Q: What does DFT (r2SCAN) give for AgCsPo [P4/nmm] ((001)-plane biaxial strain: +1%)?
A: The lowest optical phonon at the zone centre (negative if imaginary) is 19.56 cm⁻¹.

Q: What does DFT (r2SCAN) give for Mg2CdZnS4 [Cm]?
A: The mean distance from the S site to its 4 nearest neighbours is 2.448 Å.